indium phosphide (F$\bar{4}$3m, cubic), substitutional Mn on the In site at the P-core 30° Shockley partial, Burgers vector 1/6⟨112⟩, line along ⟨110⟩, glide plane (111), core structure: glide set, with its core atoms paired along the line, one defect per 16.7 Å of line / r²SCAN / distance from Mn to its nearest atom (at the core, charge -1) 2.46 Å / Löwdin charge of Mn (at the core, charge -1) 1.10 e / Hirshfeld moment of Mn (at the core, charge -1) 4.43 μB / distance of its best site from the core's centre (charge -1) 1.9 Å / excess Voronoi volume of its best site in the clean core (charge -1) 9.8 %